Computed values

Formula & Method & Remark & Excess energy of F on a substitutional site over the most favorable F configuration there [eV] & ΔE(F_i) relative to the most stable F state there [eV] \\
\hline
F diffusion along the Σ5 (210)[001] symmetric tilt grain boundary in bcc W & DFT-PBEsol & the same calculation in r2SCAN missed its lab check & 0.00 & 0.20 \\